1. Sr8PdBi5 (space group I-4): r2SCAN+rVV10 ρλ product along the least favorable axis 75.4 ×10⁻¹⁶ Ω m²
2. Gd2CCl (space group R-3m): DFT (r2SCAN) small-sphere absorption in water over the 400–700 nm range 11 μm²/μm³, small-sphere absorption in water over the 700–1350 nm range 14 μm²/μm³